Simulation summary

With r2SCAN on HSE06 geometries, we obtain for Os_Si in alpha-quartz SiO2 (charge +1, spin 1/2, about C2 symmetry, nucleus: O with 1 Si at 1.67 Å and 1 Os at 1.83 Å, 1.83 Å from the atom with the most spin, mean of 2 alike) an electric quadrupole interaction constant eQV_zz/h of O-17 of -6.44 MHz and a spin density integrated over the atom's Voronoi cell of 0.091 electrons. Calculations on Y_Hf in monoclinic HfO2 (charge +1, spin 1, about C1 symmetry, nucleus: O with 2 Hf at 2.04 to 2.25 Å and 1 Y at 2.27 Å, 2.81 Å from the atom with the most spin) with r2SCAN on HSE06 geometries (remark: a lower, rearranged state exists) yield an electric quadrupole interaction constant eQV_zz/h of O-17 of -7.09 MHz and a spin density integrated over the atom's Voronoi cell of 0.485 electrons. With r2SCAN on HSE06 geometries, we obtain for Ga_Al in sapphire (Al2O3) (charge +1, spin 1/2, about C1 symmetry, nucleus: O with 4 Al at 1.89 to 2.08 Å, 2.4 Å from the atom with the most spin) an electric quadrupole interaction constant eQV_zz/h of O-17 of -3.28 MHz and a spin density integrated over the atom's Voronoi cell of 0.285 electrons. With r2SCAN on HSE06 geometries, we obtain for F_i in InGaZnO4 (P2/m, no. 10) (Ga and Zn ordered in rows, charge 0, spin 1/2, about Cs symmetry, nucleus: O with 2 Ga at 1.81 to 2.00 Å, with the most spin) an electric quadrupole interaction constant eQV_zz/h of O-17 of -7.56 MHz and a spin density integrated over the atom's Voronoi cell of 0.528 electrons.